Calculated properties

ZrW4N5 (space group I4/m)
functional: optB88-vdW
enthalpy of formation: -0.65 eV/atom

monoclinic yttrium indium nitride YInN2 (space group C2/m), C2/m configuration
functional: DFT-PBEsol
mean atomic volume: 13.5 Å^3/atom